{"formula": "(101) face of alpha-cristobalite SiO2 carrying 4.9 hydroxyls per square nanometre as single silanols", "case": "O atom (in C4H12NO3Si; bonded to H and O; accepting an H bond from O, donating an H bond to O) of the adsorbed product of the step O-SiH2(NHtBu)* + O3 → O-SiH(NHtBu)(OOOH)* (earlier: SiH2(NHtBu)2 binds at O-H and loses NHtBu as tBuNH2), surface coverage 0.61 nm⁻²", "xc": "r²SCAN ΔSCF on r²SCAN+rVV10 geometries", "remark": "not checked against measurements; the product may have lower forms", "O 1s initial-state shift vs O bound to O in gaseous O3 [eV]": -0.84}
{"formula": "bare β-Ga2O3(010)", "case": "O atom (bonded to Mo, and to Ga of the surface) of intact adsorbed MoO2Cl2, coverage 0.73 per nm²", "xc": "r²SCAN ΔSCF on r²SCAN+rVV10 geometries", "remark": "not checked against measurements; the surface is metastable, as it has a lower form; at best metastable, as a reacted form is lower", "O 1s CLS in the initial-state approximation, relative to O bonded to Mo in isolated MoO2Cl2 molecules [eV]": -0.03}
{"formula": "hydroxylated hexagonal La2O3(0001) surface at a coverage of 10.0 OH nm⁻²", "case": "surface O atom (bonded to H and 3 La; donating an H bond to O; 0.1 Å below the adsorbate-free surface's top heavy atom) beside the adsorbed product of the step O-H* + O-Hf(C5H5)(NMe2)2* → (O)2Hf(C5H5)(NMe2)* + HNMe2 (earlier: HfCp(NMe2)3 binds at O-H and loses NMe2 as HNMe2), surface coverage 0.83 nm⁻²", "xc": "r²SCAN ΔSCF on r²SCAN+rVV10 geometries", "remark": "its lab check passed, but had no case like this; one of several forms of this termination; the surface is metastable, as it has a lower form; the substrate's O line converged slowly; the product may have lower forms", "initial-state O 1s chemical shift referenced to the substrate signal [eV]": 0.63}